DFT results

α-Al<sub>2</sub>O<sub>3</sub> in R-3c, rhombohedral, F<sub>O</sub>–H<sub>i</sub> center, spin state with total moment 0 μB for defect charge +2 and 1 μB for defect charge +1, metastable form of the defect at charge +2 / HISS + one-dimensional multiphonon theory with HSE06 coupling (remark: one charge is never the lowest (negative U); the pair isn't bound at some charges; one vibration describes it poorly; from an extrapolated curve; other routes probably dominate; such values missed their lab check badly, and real capture can be far faster) / direct multiphonon-emission cross section for conduction-band electron capture at room temperature, q = +2 1.1e-15 cm²